Calculated properties

When lithium fluoride (LiF) [P63/mmc] (partner: Li(001)) is calculated with PBEsol, the work of adhesion to Li(001) (PBEsol) is 0.21 J m⁻², the wetting ratio with the lithium (001) surface calculated using the PBEsol functional is 0.21 and the specific interfacial energy with the (001) face of lithium using the PBEsol functional is 0.57 J m⁻².